When ScNb<sub>4</sub>C<sub>4</sub>H [I4/m, No. 87] is calculated with r2SCAN meta-GGA, the calculated density is 6.75 g/cc, the ΔE vs. competing phases is 13 meV atom⁻¹, the cohesive energy per atom is 6.96 eV/atom and the electronic DOS g(E<sub>F</sub>) is 0.37 per eV per atom.